First-principles data

Ti2Ge2SbTe (P4/nmm); DFT-r2SCAN; crystal density: 6.72 g cm⁻³; formation energy ΔE_cp relative to the most competing phases: 5 meV atom⁻¹; crystal binding energy relative to isolated atoms: 4.19 eV per atom; total DOS at the Fermi energy: 0.28 per eV per atom
B2 AuZn (Pm3̄m, No. 221); DFT-r2SCAN; crystal density: 13.96 g cm⁻³; formation energy ΔE_cp relative to the most competing phases: 10 meV atom⁻¹; crystal binding energy relative to isolated atoms: 2.67 eV per atom; total DOS at the Fermi energy: 0.23 per eV per atom
K2Sc6Te9 (P-3m1); r2SCAN+rVV10; crystal density: 4.84 g cm⁻³; formation energy ΔE_cp relative to the most competing phases: 14 meV atom⁻¹; crystal binding energy relative to isolated atoms: 4.37 eV per atom; total DOS at the Fermi energy: 0.25 per eV per atom
Pd₅PtTe₄ (C2, No. 5); DFT-PBEsol; crystal density: 9.89 g cm⁻³; formation energy ΔE_cp relative to the most competing phases: 1 meV atom⁻¹; total DOS at the Fermi energy: 0.32 per eV per atom